First-principles data

TM gives Ta3WAs4 (space group P-1) (remark: doubtful: it includes the strain energy of another functional's geometry) an energy relative to the Cc order of 2.444 meV/atom.
HSE06 predicts that BaAg2SbSi (space group I4mm) has a density of states within about 0.2 eV of the Fermi level of 0.218 states/eV per atom.
r²SCAN+D4 predicts that gamma-magnesium hydride (space group Pbcn) has a hole mass (harmonic mean over directions) of 1.172 m_e.
r2SCAN gives HfTiAu8Zn6 (space group Cmmm) a volume of 16.3 Å³ per atom.
r2SCAN predicts that CaNiO2 (space group P4/mmm) has a lattice constant a of 3.764 Å, a lattice constant c of 3.206 Å, a density of 4.780 g/cm³, a mean distance to the nearest neighbour of 2.030 Å, a shortest distance from Ca to its first shell of neighbours of 2.472 Å and a longest distance from Ca to its first shell of neighbours of 2.472 Å.
PBEsol gives Ni10HgAu (space group C2/m) (under +2.25% shear between [010] and [100]) a mean distance to the nearest neighbour of 2.455 Å, a shortest distance from Au to its first shell of neighbours of 2.524 Å and a longest distance from Au to its first shell of neighbours of 2.602 Å.
HSE06 gives Rb2PbHfSe4 (space group P1) (remark: doubtful: it includes the strain energy of another functional's geometry) an energy relative to the P2/m order of -8.107 meV/atom.
LDA predicts that Pt7Si (space group Fm-3m) (remark: doubtful: it includes the strain energy of another functional's geometry) has an energy of formation of -0.18 eV per atom.
BEEF-vdW predicts that GaAlBi2 (space group Pmm2) (-3% (001) biaxial strain) has a volume of 33.3 Å³ per atom.
MACE-MPA-0 (machine-learned potential) gives Fe6PtPdNi2 (space group P4mm) a volume of 12.7 Å³ per atom.
r2SCAN predicts that SnGe3Se4 (space group I4/mmm) has an energy of formation of -0.18 eV per atom.
vdW-DF-cx gives CuSn3Zn2O6 (space group Cmm2) a net moment of 0.00 μB per atom.